Calculated properties

According to r2SCAN+rVV10, a rearranged configuration of clean monoclinic HfO2(001) after HBr adsorption at 0.9 molecules/nm² (cell area 1.05 nm²) has a pre-modification mean Bader charge of surface O that becomes bonded to 1 added H of -1.29 e, a ⟨q_Bader⟩ after modification, surface O coordinated by 1 added H of -1.30 e, an initial mean bond distance to back-bonded Hf neighbors, intact bonds, for surface O that takes up 1 added H of 1.980 Å and an average length of the unbroken O–Hf back bonds after surface modification, for surface O atoms with 1 added H attached of 2.169 Å. At the r2SCAN+rVV10 level, structurally rearranged OH-functionalized amorphous InGaZnO4 that has adsorbed 1.7 HCl molecules per square nanometer (cell area 1.16 nm²) (remark: a rebuilt layer, which a real surface needn't reach; one patch of a glass that a learned potential made) shows a pre-modification mean Bader charge of surface Ga that becomes bonded to 1 added Cl of 1.94 e, a ⟨q_Bader⟩ after modification, surface Ga coordinated by 1 added Cl of 1.91 e, an initial mean bond distance to back-bonded O neighbors, intact bonds, for surface Ga that takes up 1 added Cl of 1.842 Å and an average length of the unbroken Ga–O back bonds after surface modification, for surface Ga atoms with 1 added Cl attached of 1.858 Å. At the r2SCAN+rVV10 level, (111)-oriented bixbyite-phase In2O3 with HF adsorbed on its previously bare surface at an areal density of 5.1 nm⁻² (cell area 1.78 nm²) (remark: a rebuilt layer, which a real surface needn't reach) shows an average Bader atomic charge before the modification, for lifted surface O bonded to 1 of the added H of -1.28 e, a Bader charge after modification (mean), lifted surface O bonded to 1 added H of -1.26 e, an initial mean length of the O–In back bonds that survive modification, for surface O that ends up lifted and bonded to 1 added H of 2.087 Å and a mean intact O–In back-bond length after modification for a raised surface O atom bound to 1 added H of 2.200 Å. At the r2SCAN+rVV10 level, mixed H/Cl-terminated Si(110), made from the one-H-per-top-Si-atom surface by replacing 0.8 H per nm² with Cl (cell area 1.25 nm²) shows a pre-modification mean Bader charge of surface Si that becomes bonded to 1 added Cl of 0.67 e, a ⟨q_Bader⟩ after modification, surface Si coordinated by 1 added Cl of 0.53 e, an average backbond length to Si before the modification for surface Si bound to 1 of the added Cl (intact backbonds only) of 2.346 Å and a mean bond distance from surface Si carrying 1 added Cl to its back-bonded Si neighbours, intact bonds, after modification of 2.344 Å.